{"compound": "Sn3SiS8", "space_group": "C2/m", "method": "HSE", "calculated bandgap [eV]": 1.93}
{"compound": "RaZnAlSbTe2", "space_group": "P2221", "method": "HSE", "calculated bandgap [eV]": 1.42}